compound & space group & case & method & remark & result \\
\hline
Cd2Hg4Se3S3 & P1, #1 & biaxial ε∥ = +1%, (010) plane & Stillinger-Weber (force field) & - & energy relative to the unstrained cell 1.656 meV/atom; mean in-plane stress, positive in tension 1.004 GPa \\
YSc2Hf3N6 & C2/m, #12 & - & PET-OMAD-S (machine-learned potential) & - & bulk modulus 225 GPa \\
HfPdBi & P-62m & - & LAK & - & density of states within about 0.2 eV of the Fermi level 0.745 states/eV per atom \\
NaBaTiBiO6 & F-43m, #216 & biaxial ε∥ = +0.5%, (001) plane & GGA-PBEsol & doubtful & electron effective mass 0.35 m_e \\
Rb2K2ZnP2 & R-3m, #166 & +2.4% strain applied along the [1-100] axis & GGA-PBEsol & - & computed smallest direct gap 0.999 eV \\
FeC6Sn2N6 & P-3 & - & RS-DDH & - & computed smallest direct gap 5.398 eV \\
MgHg2Be2Te5 & R3m & at 2 GPa & r²SCAN & - & volume 29 Å³/atom \\
Pd12InSn2 & I4/m, #87 & - & PET-OMAD-S (machine-learned potential) & - & lowest optical phonon at the zone centre (negative if imaginary) 99.34 cm⁻¹ \\
Ta2TiSi3C6 & P3m1 & +3% biaxial strain in the (11-20) plane & optB88-vdW & - & computed band gap 0.0 eV \\
BaCuCrF6 & C2, #5 & - & GGA-PBEsol & - & largest spin moment on one atom 2.728 μB; median energy of the optical transitions 7.853 eV \\
SrBiFeNbO6 & R3, #146 & biaxial ε∥ = -1.5%, (0001) plane & PBEsol+SOC & - & magnetic moment 0.4 μB/atom \\
Nb4FeCu3 & P4/mmm, #123 & - & r²SCAN & - & density of states within about 0.2 eV of the Fermi level 1.002 states/eV per atom \\